crystal; space group; system; functional; energy of substitution [eV]
Rb2MgZn2Se4; C2/m; Ca substituting for Mg, 1 in 4; r²SCAN; -1.7